First-principles data

PBEsol gives TiNiGe in F-43m, #216 (lattice fixed to that of TiPtGe) a calculated E_gap of 0.52 eV.

MACE-MPA-0 (machine-learned potential) predicts that TiMo in Pm-3m, #221 (remark: without LO-TO splitting) has a highest optical phonon frequency at Γ of 218 cm⁻¹.

PET-MAD-S 1.6 (machine-learned potential) predicts that 2H-LiNbS2 (-1% [0001] uniaxial strain) has an energy relative to the unstrained structure of 0.629 meV/atom and a uniaxial stress (+ tensile, − compressive) of -1.299 GPa.

r2SCAN gives ZrGeSb in P4/nmm a ρλ along the c-axis of 62.26 10⁻¹⁶ Ω m².